Bis(ethylcyclopentadienyl)ruthenium adsorbed on a full inhibitor layer of (dimethylamino)trimethylsilane (bound by SiMe3(NMe2) + H* → SiC3H9* + C2H7N; 2.5 per nm²) on α-cristobalite SiO2(101) with 4.9 single silanols per nm² (1.63 nm² cell, gas at 10 Pa) was studied in transition-state theory on rev-vdW-DF2//r2SCAN+rVV10 (remark: not checked against measurements; with estimated vibrations), where its common logarithm of the fraction of sites occupied by the intact molecule at equilibrium at 250 °C, disregarding reactions equals -9.9.
(cyclopentadienyl)tris(dimethylamido)hafnium adsorbed on a full inhibitor layer of trimethylamine (bound by NMe3 → C3H8N* + ½ H2; 3.2 per nm²) on Ru(0001) (clean surface) (1.57 nm² cell, gas at 10 Pa) was studied in transition-state theory on optB88-vdW//r2SCAN+rVV10 (remark: not checked against measurements; with estimated vibrations), where its common logarithm of the fraction of sites occupied by the intact molecule at equilibrium at 250 °C, disregarding reactions equals -6.6.